DFT results

r2SCAN+D3(BJ) predicts that a neutral O vacancy (site 1 of 4) in NaScAs2O7 (space group C2) (33-atom cell, from the pure elements) has an E_form of 3.04 eV.
MS0 gives neutral antisite gallium on the indium sublattice in InGa2As3 (space group Pmm2, No. 25) (pure-element reservoirs, 24-atom supercell) (remark: doubtful: it includes the strain energy of another functional's geometry) an E_form of -0.25 eV.
PET-OMat-S (machine-learned potential) gives a neutral Li interstitial in AgTlSnF6 (space group P312) (27-atom cell, from the pure elements) an E_form of -2.19 eV.
vdW-DF2 predicts that a neutral silicon vacancy (site 2 of 3) in Ge2Si3 (space group I-4m2, No. 119) (Ge-rich limit, 30-atom supercell) (remark: doubtful: it includes the strain energy of another functional's geometry) has an E_form of 2.83 eV.
PET-MAD-S 1.6 (machine-learned potential) predicts that neutral antisite gallium on the bismuth sublattice in BiGaO3 (space group Pnma, No. 62) (pure-element reservoirs, 40-atom supercell) has an E_form of -0.69 eV.
HSE06 gives a neutral C interstitial in Mo2Ir3B5 (space group Imm2) (50-atom cell, from the pure elements) (remark: doubtful: it includes the strain energy of another functional's geometry) an E_form of 3.37 eV.
r2SCAN gives neutral antisite scandium on the yttrium sublattice (site 2 of 4) in Y5Sc3 (space group P4mm, No. 99) (Y-rich limit, 32-atom supercell) an E_form of -0.14 eV.
PBEsol predicts that a neutral Mg vacancy (site 1 of 3) in Mg5Ni3O8 (space group R-3m) (32-atom cell, from the pure elements) (remark: doubtful: two programs disagree under PBEsol) has an E_form of 5.83 eV.
AM05 gives a neutral oxygen vacancy in KLaO2 (space group P63/mmc, No. 194) (pure-element reservoirs, 32-atom supercell) (remark: doubtful: it includes the strain energy of another functional's geometry) an E_form of 6.31 eV.
SevenNet-0 (machine-learned potential) gives neutral antisite selenium on the tellurium sublattice (next to 3 Hg and 1 Zn) in Hg3Zn3Se2Te4 (space group Cm, No. 8) (pure-element reservoirs, 36-atom supercell) an E_form of -0.14 eV.
MACE-MPA-0 (machine-learned potential) gives neutral antisite vanadium on the nickel sublattice in V3Pt4Ni (space group Pmmm, No. 47) (pure-element reservoirs, 32-atom supercell) an E_form of -0.72 eV.
PET-OMAD-S (machine-learned potential) predicts that a neutral Au-on-Zn antisite (site 3 of 3) in Y2Au4Zn5 (space group Fmmm) (33-atom cell, from the pure elements) has an E_form of 0.12 eV.
rVV10 predicts that a neutral fluorine vacancy (site 3 of 3) in W2OF8 (space group C2/m, No. 12) (pure-element reservoirs, 33-atom supercell) has an E_form of 4.70 eV.
PET-OMAD-S (machine-learned potential) predicts that a neutral copper vacancy (8-fold site) in YCu3Al2 (space group Cmmm, No. 65) (pure-element reservoirs, 36-atom supercell) has an E_form of 1.31 eV.
PET-OMAD-S (machine-learned potential) predicts that neutral antisite rhodium on the iridium sublattice in Mg3Ir2RhSn3 (space group P-62m, No. 189) (pure-element reservoirs, 27-atom supercell) has an E_form of -0.36 eV.
HSE06 predicts that a neutral Se vacancy in Tl5Se2I (space group I4/mcm) (32-atom cell, from the pure elements) (remark: doubtful: it includes the strain energy of another functional's geometry) has an E_form of 2.32 eV.
r2SCAN+D3(BJ) gives a neutral bromine vacancy (next to 8 Br, 2 La, 1 Na and 1 Sr) in NaSrLaBr6 (space group P3, No. 143) (pure-element reservoirs, 27-atom supercell) an E_form of 4.02 eV.
PBEsol predicts that a neutral barium vacancy (12-fold site) in Ba2Sr2Cu (space group P4/mmm, No. 123) (pure-element reservoirs, 30-atom supercell) has an E_form of 0.82 eV.
rVV10 gives a neutral tin vacancy (site 1 of 3) in TiSn3S5Se3 (space group P1, No. 1) (pure-element reservoirs, 24-atom supercell) an E_form of 2.53 eV.
PBEsol gives neutral antisite indium on the silver sublattice (11-fold site) in Ni4Ag3In3 (space group P-3m1, No. 164) (pure-element reservoirs, 30-atom supercell) an E_form of -0.68 eV.
PET-OMAD-S (machine-learned potential) gives neutral antisite selenium on the tellurium sublattice in Sn3TeSe3 (space group P21/m, No. 11) (pure-element reservoirs, 28-atom supercell) an E_form of -0.28 eV.
r2SCAN gives neutral interstitial bismuth in La6GeBi2Te3 (space group C2/m, No. 12) (pure-element reservoirs, 36-atom supercell) an E_form of 1.84 eV.
SevenNet-l3i5+D3(BJ) (machine-learned potential) gives a neutral S-on-Sb antisite in SbSBr (space group Pnma) (24-atom cell, from the pure elements) an E_form of 1.57 eV.
MS-B86bl predicts that a neutral silver vacancy in Pd3AgCu2 (space group P4/mmm, No. 123) (pure-element reservoirs, 24-atom supercell) (remark: doubtful: it includes the strain energy of another functional's geometry) has an E_form of 1.70 eV.